Simulation summary

bare Ru(0001) surface, reaction CoCp(CO)2 → Co(C5H5)(CO)* + CO* (CoCp(CO)2 = dicarbonyl(cyclopentadienyl)cobalt) at a full inhibitor layer of acetic acid (bound by AcOH → C2H3O2* + ½ H2; 7.6 per nm²), cell footprint 1.57 nm², gas pressure set to 10 Pa by transition-state theory on optB88-vdW//r2SCAN+rVV10 (remark: not checked against measurements; from a constrained structure, not a true saddle; its electronic state is in doubt; the inhibitors move aside, over an unknown barrier; with estimated vibrations) => lg(k/s⁻¹) for the reaction starting from the adsorbed state, 250 °C -52.4
bare W(110), reaction [C4H10Si]H* + Hf(NMe2)4 → [C4H10Si]Hf(NMe2)3* + HNMe2 (Hf(NMe2)4 = tetrakis(dimethylamido)hafnium) at a full inhibitor layer of butylsilane (bound by SiH3(nBu) → SiC4H11* + ½ H2; 4.7 per nm²), 1.48 nm² cell, gas at 10 Pa by transition-state theory on optB88-vdW//r2SCAN+rVV10 (remark: not checked against measurements; from a constrained structure, not a true saddle; with estimated vibrations) => lg(k/s⁻¹) for the reaction starting from the adsorbed state, 250 °C -39.4